Computed values

formula  case  functional  remark  result
Si(100)-(2×1), with one H on each dimer atom  surface Si atom (bonded to H and 2 Si, and to Cl of the adsorbate; level with the adsorbate-free surface's top heavy atom) beside reacted GaCl3 (inserted into a surface Si-Si bond), coverage 0.85 per nm²  HSE06 ΔSCF on r2SCAN+rVV10 geometries  its lab check passed, but had no case like this; other products may be lower  core-level Si 2p3/2 binding energy (from the vacuum level of the adsorbate-free surface, calibrated to one measured line) 105.28 eV; core-level Si 2p3/2 binding-energy shift (relative to the substrate's own line) 1.37 eV
dehydrated a-SiO2 surface carrying free OH groups (1.4 per nm²) alongside strained, exposed Si atoms  surface Si atom (bonded to 3 O, and to O of the adsorbate; 3.0 Å below the adsorbate-free surface's top heavy atom) beside reacted butanal (inserted into a surface Si-O bond), adsorbed at a surface density of 0.69 × 10¹⁴ per cm²  r2SCAN ΔSCF on r2SCAN+rVV10 geometries  its lab check passed, but had no case like this; one small patch, and a learned potential made the glass; the surface is metastable, as it has a lower form; other products may be lower  core-level Si 2p3/2 binding energy (from the vacuum level of the adsorbate-free surface, calibrated to one measured line) 108.75 eV; core-level Si 2p3/2 binding-energy shift (relative to the substrate's own line) -0.06 eV; initial-state part of the Si 2p3/2 shift (relative to the substrate's own line) -0.06 eV; final-state (screening) part of the Si 2p3/2 shift (relative to the substrate's own line) 0.00 eV